Relaxed structures from a DFT study of Pt on Al's site in AlN (P63mc)

They can include metastable forms, forms that only their symmetry keeps from distorting, and reference structures, such as a clean host or a free molecule. Many lattices were held, and may come from another functional. Learned potentials proposed many of the starting structures, and made any amorphous part.

A supercell with the defect (79 Al, 80 N and 1 Pt atoms, charge -2, net moment 1 μB), relaxed in HSE06:
160
Lattice="-12.4285 0 0 6.2142 -5.3817 9.9579 -1.5536 13.4542 0" pbc="T T T"
Al -6.204 1.802 0.004
Al -3.054 1.814 0.022
Al -10.836 4.519 0.006
Al -1.548 4.45 0.024
Al -3.117 7.18 0.002
Al -1.55 9.856 0
Al -3.107 12.519 0.014
Pt -0.234 2.145 0.08
N -10.871 -0.918 1.903
N -7.769 -0.897 1.897
N -4.661 -0.895 1.9
N -1.561 -0.923 1.914
N -9.322 1.793 1.906
N -6.219 1.801 1.905
N -3.125 1.796 1.931
N -10.869 4.496 1.913
N -7.77 4.482 1.899
N -4.666 4.488 1.904
N -1.574 4.518 1.941
N -9.312 7.178 1.902
N -6.217 7.171 1.895
N -3.118 7.184 1.907
N 0 7.176 1.905
N -10.871 9.853 1.9
N -7.765 9.867 1.892
N -4.667 9.854 1.896
N -1.553 9.86 1.904
N -0.017 1.739 2.203
Al -10.87 0.877 2.494
Al -7.774 0.903 2.479
Al -4.669 0.904 2.486
Al -1.58 0.874 2.515
Al -9.331 3.58 2.49
Al -6.217 3.589 2.492
Al -3.105 3.589 2.501
Al -0.016 3.566 2.466
Al -10.875 6.28 2.49
Al -7.769 6.272 2.485
Al -4.661 6.278 2.49
Al -1.559 6.292 2.5
Al -9.316 8.968 2.486
Al -6.217 8.964 2.483
Al -3.11 8.972 2.491
Al 0.001 8.966 2.489
Al -4.665 11.65 2.48
Al -10.876 11.652 2.476
Al -7.769 11.663 2.477
Al -1.552 11.661 2.492
N -9.321 -1.804 4.373
N -6.213 -1.794 4.375
N -3.108 -1.805 4.371
N 0 -1.799 4.395
N -7.765 0.901 4.379
N -4.673 0.903 4.384
N -1.594 0.872 4.433
N 1.581 0.877 4.416
N -9.322 3.587 4.395
N -6.216 3.588 4.396
N -3.112 3.592 4.405
N -0.003 3.617 4.408
N -7.768 6.272 4.379
N -4.66 6.279 4.389
N -1.557 6.298 4.406
N 1.554 6.287 4.391
N -9.317 8.967 4.379
N -6.215 8.963 4.376
N -3.106 8.971 4.388
N 0.002 8.971 4.389
Al -0.005 1.79 4.913
Al -7.775 -0.895 4.957
Al -4.651 -0.893 4.952
Al -1.561 -0.91 4.988
Al 1.559 -0.905 4.982
Al -9.317 1.789 4.986
Al -6.219 1.788 4.986
Al -3.12 1.792 4.99
Al -7.771 4.482 4.983
Al -4.663 4.487 4.987
Al -1.553 4.495 4.979
Al 1.55 4.489 4.978
Al -9.317 7.174 4.976
Al -6.218 7.171 4.976
Al -3.112 7.182 4.99
Al 0.004 7.182 4.99
Al -7.765 9.864 4.975
Al -4.664 9.865 4.974
Al -1.552 9.864 4.986
Al 1.56 9.866 4.978
N -7.785 -0.891 6.835
N -4.625 -0.883 6.824
N -6.208 -3.586 6.858
N -3.098 -3.579 6.853
N 0.006 -3.592 6.883
N 3.113 -3.584 6.865
N -1.546 -0.905 6.884
N 1.552 -0.902 6.878
N -6.215 1.784 6.888
N -3.11 1.802 6.887
N 0 1.795 6.852
N 3.113 1.794 6.885
N -7.766 4.477 6.881
N -4.664 4.484 6.884
N -1.556 4.496 6.884
N 1.558 4.486 6.88
N -9.314 7.163 6.86
N -6.22 7.16 6.855
N -3.113 7.181 6.889
N 0.008 7.182 6.89
Al -6.199 -1.764 7.411
Al -1.549 0.898 7.449
Al 0 3.584 7.449
Al -3.108 -1.796 7.463
Al 0.004 -1.798 7.473
Al 3.113 -1.793 7.467
Al -7.769 0.879 7.495
Al -4.656 0.888 7.484
Al 1.55 0.898 7.451
Al -6.215 3.579 7.476
Al -3.106 3.593 7.471
Al 3.108 3.585 7.472
Al -7.765 6.278 7.472
Al -4.672 6.285 7.485
Al -1.552 6.29 7.475
Al 1.564 6.281 7.48
Al -6.206 8.966 7.496
Al -3.116 8.98 7.487
Al 0.017 8.981 7.492
Al 3.117 8.963 7.491
N -6.166 -1.377 9.191
N -4.469 -4.607 9.293
N 4.484 -4.647 9.322
N -1.522 -4.47 9.379
N 1.552 -4.463 9.385
N -3.09 -1.785 9.361
N 0.001 -1.785 9.371
N 3.078 -1.772 9.354
N -1.545 0.898 9.36
N 1.544 0.906 9.361
N 4.627 0.921 9.388
N -4.616 0.952 9.379
N -6.213 3.575 9.373
N -3.089 3.599 9.369
N -0.007 3.579 9.357
N 3.101 3.589 9.371
N -4.645 6.237 9.377
N 1.537 6.238 9.374
N -7.762 6.252 9.369
N -1.547 6.292 9.372
Al -0.002 1.792 9.948
Al -1.546 4.499 9.947
Al -3.117 7.188 9.948
Al -3.131 -3.596 9.951
Al -1.551 -0.898 9.951
Al 1.551 -0.889 9.953
Al -6.218 1.77 9.954
Al -3.083 1.814 9.956
Al -4.655 4.468 9.957
Al 1.543 4.469 9.952
Al -6.209 7.184 9.95
Al 0.016 7.196 9.951
